DFT (r2SCAN) run on orthorhombic Ca3Zn9In2 (Immm) finished: N(EF) = 0.38 per eV per atom
DFT (r2SCAN) run on orthorhombic TaRuAs (Pnma) finished: N(EF) = 0.22 per eV per atom
r2SCAN+rVV10 run on trigonal BaCaN (P3m1) finished: N(EF) = 0.33 per eV per atom
DFT (r2SCAN) run on orthorhombic In3Sn4Bi (Pmn21) finished: N(EF) = 0.46 per eV per atom
r2SCAN+rVV10 run on triclinic GeVTe3 (P-1) finished: N(EF) = 0.093 per eV per atom
DFT (r2SCAN) run on monoclinic Sc4GaTe3 (P2/c) finished: N(EF) = 0.37 per eV per atom
DFT (r2SCAN) run on tetragonal Hf6PdCu (I4/mmm) finished: N(EF) = 0.75 per eV per atom
DFT (r2SCAN) run on orthorhombic Ti12Sb3Te (Pmmm) finished: N(EF) = 0.74 per eV per atom
DFT (r2SCAN) run on Ca3Ir2Cu2Si4 (Immm) finished: N(EF) = 0.30 per eV per atom
DFT (r2SCAN) run on rhombohedral Ba2Mg3Al (R-3m) finished: N(EF) = 0.83 per eV per atom
DFT (r2SCAN) run on monoclinic Sc2PtGe2 (C2/m) finished: N(EF) = 0.64 per eV per atom
DFT (r2SCAN) run on orthorhombic SrCu6Al (Immm) finished: N(EF) = 0.37 per eV per atom
DFT (r2SCAN) run on monoclinic BaIn3Sn2 (C2/m) finished: N(EF) = 0.33 per eV per atom
DFT (r2SCAN) run on orthorhombic Pd3PtSb2 (Cmc21) finished: N(EF) = 0.23 per eV per atom
DFT (r2SCAN) run on monoclinic LaY2HfN4 (P2/m) finished: N(EF) = 0.16 per eV per atom
DFT (r2SCAN) run on tetragonal CaTcIrSi2 (I-4m2) finished: N(EF) = 0.30 per eV per atom